Computed values

## low-density non-crystalline InGaZnO4 (mass density 4.75 g/cm³), O atom (bonded to 3 In at 2.02 to 2.12 Å), quenched structure 4, no defects
LAK on r2SCAN geometries results
remark: such values missed their lab check; a learned potential made the glass
¹⁷O quadrupole coupling constant (C_Q): 5.39 MHz